Computed values

formula  method  remark  E_ads at the step foot (vs. free atom, negative = bound) [eV]
single Al adatom at a B-type step on Al(111) with Mg in every other edge site  DFT-PBEsol  the same calculation in r2SCAN+rVV10 missed its lab check on metal adatoms; the added element's arrangement is assumed  -3.425
isolated Pt adatom at the B-type step (triangular microfacet) on Ir(111)  r2SCAN+rVV10  this method missed its lab check on metal adatoms; the program warned about an electronic state  -6.157
Al monomer at an A step (square microfacet) on Ag(111)  DFT-PBEsol  the same calculation in r2SCAN+rVV10 missed its lab check on metal adatoms; the adatom is metastable, as it's lower once it enters or rearranges the surface  -3.839
a single Zn adatom at an A step (with a square microfacet) of Pd(111)  DFT-PBEsol  the same calculation in r2SCAN+rVV10 missed its lab check on metal adatoms  -2.980